First-principles data

| Formula | Symmetry | Case | Method | Remark | Result |
|---|---|---|---|---|---|
| rhombohedral InGa4NAs4 (11-20) | R3m, rhombohedral | 7.8 Å film | PBEsol | - | VBM depth below vacuum 5.11 eV |
| monoclinic TiV5 (110) | C2/m, monoclinic | 14.5 Å film | r2SCAN+rVV10 | - | density of states N(E) averaged over approximately EF ± 0.2 eV 1.360 states/eV per atom |
| cubic LiLuNiGe | F-43m, cubic | - | PET-OMat-S (machine-learned potential) | - | ΔHf -0.57 eV atom⁻¹ |
| tetragonal Pd5Ni2 | I4/mmm, tetragonal | - | HLE17 | - | net magnetization 0.37 μB/atom |
| rhombohedral Hf4NbC5 | R-3m, rhombohedral | B_C (site 3 of 3), 1 in 20 | HSE06 | - | density of states N(E) averaged over approximately EF ± 0.4 eV 0.158 states/eV per atom |
| tetragonal HgZnSe2 (110) | I-42d, tetragonal | 4.2 Å film | LDA | - | conduction band minimum below the vacuum level 4.25 eV |
| PbMn2Br6 | - | I_Br (next to 3 Mn) in a sheet, 1 in 18 | r2SCAN | - | conduction band minimum below the vacuum level 3.69 eV |
| Cd3Zn4O7 | Cm | Fe substituting for Zn (site 1 of 4), 1 in 12 | r2SCAN | doubtful: the moment doesn't fit the electron count, so bands are partly filled on this k-mesh | net spin magnetisation per cell 4.64 μ_B; largest local magnetic moment (spin contribution) 3.718 μ_B |
| monoclinic SrCuMnTe3 (001) | P21/m, monoclinic | 9.0 Å film | r2SCAN+rVV10 | - | theoretical bandgap 0.00 eV |
| Pd4BiAs3 | Imm2 | (010) surface, 6.0 Å film | PET-MAD-S 1.6 (machine-learned potential) | - | surface energy per unit area 1.05 J m⁻² |
| rhombohedral CoNi3GeSi3 | R3, rhombohedral | - | HISS | - | density of states N(E) averaged over approximately EF ± 0.4 eV 0.194 states/eV per atom |
| cubic Mn2CoZn (110) | F-43m, cubic | 8.0 Å film | PBEsol | doubtful | work function Φ 4.51 eV |
| avogadrite (KBF4) | Pnma, orthorhombic | (001) face, 10.5 Å film | PET-MAD-S 1.6 (machine-learned potential) | - | surface energy per unit area 0.19 J m⁻² |
| hexagonal Rh3Pt (0001) | P63/mmc, hexagonal | 8.8 Å film | r2SCAN+SOC | - | density of states N(E) averaged over approximately EF ± 0.2 eV 1.932 states/eV per atom |
| monoclinic Pd4Au2Cu5 (100) | C2/m, monoclinic | 12.8 Å film | HSE03 | - | theoretical bandgap 0.00 eV |
| monoclinic NbCl3Br | C2/m, monoclinic | - | r2SCAN+D3(BJ) | - | polycrystalline shear modulus in the Voigt-Reuss-Hill approximation 9.30 GPa; VRH Young's modulus 23.87 GPa; Hill-averaged Poisson ratio 0.284 |